First-principles data

According to PBE+D3(BJ), a 2D sheet of S2 Se2 Sn1 Zr1 in Pm, monoclinic (3 monolayers) has a mean distance to the nearest neighbour of 2.583 Å, a height between the outermost atoms of 15.06 Å and a mean spacing of the layers of 5.969 Å.
According to MACE-MPA-0 (machine-learned potential), Mo1 N1 Ti1 in I4_1md, tetragonal has a bulk modulus of 235 GPa.
At the rSCAN level, the ordered Al0.5Ga0.5As(010) surface in Cm, monoclinic (d_slab = 4.0 Å) (remark: doubtful: it includes the strain energy of another functional's geometry) shows a surface energy of 0.60 J/m².
According to DFT (PBE), a neutral Cd vacancy (site 4 of 4) in Cd4Zn2S3Se3 in P3m1 (36-atom cell, from the pure elements) has a formation energy of 3.81 eV.
At the PBE+D3(BJ) level, neutral Vac_Br (2-fold site) in Bi1 Br2 P2 V1 in Pm, monoclinic (calculated in a cell of 24 atoms) shows a mean outward shift of the defect site's first shell of neighbours of 0.272 Å and a largest shift of a host atom of 0.436 Å.
According to vdW-DF, Li8Ge2SO7 in Pm has a mean electron effective mass of 0.56 electron masses.
At the rev-vdW-DF2 level, Ge1 Se1 Sn1 Te1 in Pmc2_1, orthorhombic shows a formation energy of -0.22 eV per atom.
At the PET-MAD-S 1.6 (machine-learned potential) level, CaF2-type PtGa2 shows a formation energy of -0.63 eV per atom.
At the r2SCAN meta-GGA level, the (010) surface of NbWMo in Fmm2 (11.3 Å film) shows a surface energy of 2.96 J/m².
At the DFT (PBEsol) level, alumina in R3m, rhombohedral shows a calculated band gap of 4.07 eV. Experimentally, Al2O3 (phase not stated) has a band gap of 9.0 eV.
At the PBE+D3 level, the cotunnite-type calcium hydride(100) surface (d_slab = 11.8 Å) shows a calculated band gap of 3.22 eV.
According to DFT (PBEsol), neutral V_Mg in Co1 Mg1 O2 in Pc, monoclinic (calculated in a cell of 32 atoms) has a mean outward shift of the defect site's first shell of neighbours of 0.237 Å and a largest shift of a host atom of 0.436 Å.
At the PET-MAD-S 1.6+D3(BJ) (machine-learned potential) level, a 2D sheet of Bi1 I2 S2 Sb1 in Pmc2_1, orthorhombic (1L nanosheet) shows a formation energy of -0.52 eV per atom.
At the DFT (PBEsol) level, the (100) surface of orthorhombic MgGeN2 in Pna21 (11.0 Å film) shows a mean distance to the nearest neighbour of 1.867 Å, a distance between the film's outermost nuclei of 9.365 Å and a shortest distance between two atoms of 1.757 Å.
At the DFT (PBE) level, ordered Mg0.2Zn0.8O in R3m, rhombohedral shows a lattice constant a of 3.267 Å and a lattice constant c of 39.89 Å.
According to DFT (PBEsol), the Al1 Ga2 P3(11-20) surface in P3m1, trigonal (d_slab = 5.8 Å) has an ionization potential of 5.51 eV.